{"formula": "MoS2/Al2Se3 heterobilayer with polar α-In2Se3-type Al2Se3", "case": "2×2/√3×√3 interface, twist θ = 30°, polar sheet strained to commensurability, its P toward MoS2, contact on its CN = 4 side", "xc": "r2SCAN+rVV10", "remark": "not checked against measurements", "conduction band minimum of MoS2 relative to the vacuum level below the polar layer [eV]": -6.270}